Calculated properties

gas-phase reaction Ag(iPr-amd) → Ag + iPr-amd, iPr-amd: N,N'-diisopropylacetamidinato by ωB97M(2)//PBE0-D3(BJ) (remark: not checked against measurements) -> bond dissociation enthalpy at 298 K 208.5 kJ/mol
gas-phase reaction GaMe2(iPr-amd) → GaMe2 + iPr-amd, iPr-amd: N,N'-diisopropylacetamidinato by r²SCAN-D4//PBE0-D3(BJ) (remark: not checked against measurements) -> bond dissociation enthalpy at 298 K 394.2 kJ/mol
gas-phase reaction In(allyl)Cl2 → InCl2 + allyl by PBE0-D3(BJ) (remark: not checked against measurements) -> bond dissociation enthalpy at 298 K 181.5 kJ/mol, reaction entropy at 298 K and 1 bar 157 J/(mol K)
gas-phase reaction AlBr3(NHMe2) → AlBr3 + HNMe2 by ωB97M(2)//PBE0-D3(BJ) (remark: this method missed its lab check) -> bond dissociation enthalpy at 298 K 179.0 kJ/mol